With r²SCAN molecular dynamics, we obtain for the recoil ejection of S from the surface of initially clean Mo(100) with 10.1 S atoms added per nm² (kick along the outward normal to the S atom, which has 4 S-Mo bonds to the surface and is outermost, 0.79 nm² cell at 0 K) (remark: not checked against measurements) an estimated outward kinetic energy of the ejected S atom after a recoil of 5.7 eV of 0.18 eV and an estimated outward kinetic energy of the ejected S atom after a recoil of 7.866 eV of 2.38 eV.